## bare Ru(0001) vs. methylated amorphous SiO2 standing in for SiOCH, σ(Si-CH3) = 2.8 nm⁻², σ(OH) = 1.4 nm⁻², initial uptake of bis(ethylcyclopentadienyl)ruthenium after the inhibitor (dimethylamino)trimethylsilane (100 Pa; a layer with a one-molecule gap in each cell wherever it stays, which leaves SiOCH with none), precursor at 10 Pa
transition-state theory on optB88-vdW//r2SCAN+rVV10 (no better than guessing on published processes) results
remark: r2SCAN+rVV10 missed its lab check on sticking probabilities; first steps on ideal surfaces, not a film's selectivity; one patch of a glass that a learned potential made; the slab may have a lower form; this approach missed its lab check on selectivity; uptake on Ru(0001) may be too high; uptake on SiOCH may be too high
log10 uptake rate on Ru(0001) minus log10 uptake rate on SiOCH at 250 °C: 14.7
log10 uptake rate on Ru(0001) minus log10 uptake rate on SiOCH at 350 °C: 12.4